Li₃SbO₄ [P2/c, no. 13], W at the Sb position (WSb), optimal growth conditions for forming the defect | r2SCAN with HSE06 band edges | E_f(q = +1, E_F = E_VBM) -2.66 eV | E_f(q = 0, E_F = E_VBM) 1.41 eV | E_f(q = -1, E_F = E_VBM) 5.93 eV
Sr₂CaPN [P4/mmm, no. 123] | HSE06 with spin–orbit coupling | Seebeck coefficient S of the undoped material at 600 K -252 uV/K | Seebeck coefficient S of the undoped material at 900 K -154 uV/K
LaPtZn2Ge [Imm2] | r²SCAN | EFG tensor eigenvalue V_zz for Pt 11.0 ×10²¹ V/m² | EFG asymmetry parameter η at the Pt site 0.36
33R-SiC [R3m, no. 160], holes | HSE06 with spin–orbit coupling | absolute Seebeck coefficient S(T = 300 K) at doping level N = 1e+18 cm⁻³ 600 uV/K | absolute Seebeck coefficient S(T = 300 K) at doping level N = 1e+20 cm⁻³ 213 uV/K | absolute Seebeck coefficient S(T = 300 K) at doping level N = 1e+21 cm⁻³ 67 uV/K
Mg₈B₅N₁₀I [Imma, no. 74], C at the N position (CN), 16j, frac. coords. 0.14 0.12 0.1 | HSE | transition level ε(+/0) measured from the VBM 0.51 eV | transition level ε(+/0) measured down from the CBM 3.43 eV
amorphous N₁₈.₁₈O₄₅.₄₅Si₃₆.₃₆, Cl at the N position (ClN), site-averaged, electron reservoir at the VBM and atomic reservoirs of Cl₂ and N₂ molecules | HSE (remark: this method failed its lab check in oxides; a learned potential made the glass; HSE06 spreads holes too much in silica; a lower structure may be missing) | E_form for charge state +2 -0.49 eV
C₁₃H₆F₅N [P1̄, no. 2] | r2SCAN+rVV10 shifted to the HSE06 gap | V_d 7.8
MgPdAl [Imma, no. 74] | r²SCAN | lowest plasmon energy ħω_pl 14.31 eV | bandwidth of hyperbolic dispersion 0.00 eV
HfZr₂Se₆ [P3̄m1, no. 164], holes | HSE06 with spin–orbit coupling | (PF/τ)_max (300 K) 7.5 ×10¹⁰ W/(m K² s) | (PF/τ)_max (600 K) 22 ×10¹⁰ W/(m K² s) | (PF/τ)_max (900 K) 37 ×10¹⁰ W/(m K² s)
Pnma NaMgF3(001) on Fm-3m PbSe(110) | r2SCAN+rVV10 with HSE06 band edges (remark: this method missed its lab check) | conduction band offset of NaMgF₃ with respect to PbSe 3.69 eV
CsS₃ [P1̄, no. 2], holes | HSE06 with spin–orbit coupling | absolute Seebeck coefficient S(T = 300 K) at doping level N = 1e+21 cm⁻³ 48 uV/K
CuGeAsS [R3m] | GW (G₀W₀@HSE06) | calculated band gap 0.53 eV
BaMgBiF [P4/nmm, no. 129], F on the Bi site (FBi), optimal growth conditions for forming the defect | r2SCAN+rVV10 with HSE06 band edges (remark: further charges may be stable) | E_f(q = +2, E_F = E_VBM) 0.55 eV | E_f(q = +1, E_F = E_VBM) 0.94 eV | E_f(q = 0, E_F = E_VBM) 1.71 eV
H-type La₂Si₂O₇ | GW (G₀W₀@r2SCAN) | calculated band gap 7.73 eV
Sr₅Ge₂As [I4/mcm, no. 140] | r²SCAN | Ge 4s orbital occupancy per atom 1.7 | DOS-weighted average of E − E_VBM over occupied Ge 4s states -7.73 eV | Ge 4p orbital occupancy per atom 4.0 | DOS-weighted average of E − E_VBM over occupied Ge 4p states -1.46 eV | As 4s orbital occupancy per atom 1.8 | DOS-weighted average of E − E_VBM over occupied As 4s states -10.14 eV
LaCu₂PuO₂S₂ [P4mm, no. 99] | r²SCAN | Pu 6d orbital occupancy per atom 1.4 | DOS-weighted average of E − E_VBM over occupied Pu 6d states -5.03 eV | Pu 5f orbital occupancy per atom 5.2 | DOS-weighted average of E − E_VBM over occupied Pu 5f states -1.04 eV | O 2p orbital occupancy per atom 4.7 | DOS-weighted average of E − E_VBM over occupied O 2p states -4.67 eV
K₄Ru₂OF₁₀ [I4/mmm, no. 139] | r2SCAN shifted to the HSE06 gap | photovoltaic efficiency limit of a 0.5 μm film from direct optical transitions 6.1 %
Sm₃Os [Pnma, no. 62] | r²SCAN | EFG tensor eigenvalue V_zz for Os 14.2 ×10²¹ V/m² | EFG asymmetry parameter η at the Os site 0.28 | Os NQCC (absolute value) 294 MHz | highest pure quadrupole resonance frequency of osmium 149 MHz
CaAu₂Ge₂ [I4/mmm, no. 139] | r²SCAN | Au NQCC (absolute value) 341 MHz | highest pure quadrupole resonance frequency of gold 170 MHz
ScMg₂Ir₂ [Cmmm, no. 65] | r²SCAN | EFG tensor eigenvalue V_zz for Ir 18.0 ×10²¹ V/m² | EFG asymmetry parameter η at the Ir site 0.21 | Ir NQCC (absolute value) 355 MHz | highest pure quadrupole resonance frequency of iridium 179 MHz
Ba₄Sr₃Ag [P4/mmm, no. 123] | r²SCAN | EFG asymmetry parameter η at the Ag site 0.00
NiPt₅Bi [P4/mmm, no. 123] | r²SCAN | maximum ρλ over the transport axes 18.4 ×10⁻¹⁶ Ω m²
BiMnIn₂S₆ [P2₁/m, no. 11] | r2SCAN+rVV10 | C_V,m at 50 K 73 J/(mol K) | C_V,m at 100 K 143 J/(mol K) | C_V,m at 200 K 209 J/(mol K) | C_V,m at 298 K 229 J/(mol K) | C_V,m at 600 K 244 J/(mol K) | C_V,m at 1000 K 248 J/(mol K)
BaTa₂V₂O₁₁ [R3̄m, no. 166], vacant O site (Va_O), 9d site (0.5, 0, 0.5) | DD-RSH-CAM (remark: further charges may be stable; By its imaginary polar vibration the perfect crystal would distort at 0 K, and these numbers are for the undistorted form) | transition level ε(2+/+) measured down from the CBM 1.70 eV